ThY₂CaTe₆ [#12]
functional: r²SCAN+rVV10
magnetic moment: 0.00 μB per atom

LiV4O5 [Pm]
functional: r²SCAN+U
remark: the magnetic order is undecided
magnetic moment: 0.00 μB per atom

TlSrBa₂ [#87]
functional: r²SCAN+rVV10
magnetic moment: 0.12 μB per atom

Al₅Na₃O₉ [#164]
functional: DFT-r2SCAN
magnetic moment: 0.00 μB per atom

SnP₄F₂ [#6]
functional: optB86b-vdW
magnetic moment: 0.00 μB per atom

Ru₂YCaO₆ [#44]
functional: DFT-r2SCAN
magnetic moment: 0.30 μB per atom

ScPt4Si [P4/mmm]
functional: DFT-PBEsol
magnetic moment: 0.00 μB per atom

Tl₃Sb₂O₄F [#8]
functional: vdW-DF-cx
magnetic moment: 0.00 μB per atom

CoWSi [#62]
functional: DFT-r2SCAN
magnetic moment: 0.00 μB per atom

rock salt BaPo
functional: HSEsol
magnetic moment: 0.00 μB per atom

ferruccite (NaBF₄)
functional: DFT-r2SCAN
magnetic moment: 0.00 μB per atom

Hf₅Bi₂S₁₃ [#166]
functional: r²SCAN+rVV10
magnetic moment: 0.00 μB per atom

Ti3MnOs3Ir [R-3m]
functional: DFT-r2SCAN
magnetic moment: 0.48 μB per atom

BiOF [R-3m]
functional: r²SCAN+D4
magnetic moment: 0.00 μB per atom

Fe₃N₂ [#62]
functional: DFT-r2SCAN
remark: the magnetic order is undecided
magnetic moment: 1.67 μB per atom

Si₂O₃Cl₂ [#150]
functional: vdW-DF-cx
magnetic moment: 0.00 μB per atom